DFT results

According to LDA, Mg2Li2Sr3P4 (P-3m1) has a formation energy from the elements of -1.04 eV per atom.